bixbyite indium oxide (Ia-3, cubic), Ag<sub>In</sub> center, charge +1, spin 1/2, on the In site with 6 O at a mean 2.18 Å, about Ci symmetry, nucleus: In with 6 O at 2.13 to 2.28 Å, 3.37 Å from the atom with the most spin, mean of 2 alike by r²SCAN on HSE06 geometries -> ¹¹⁵In nuclear quadrupole coupling constant 165 MHz, Voronoi spin population of the atom -0.002 electrons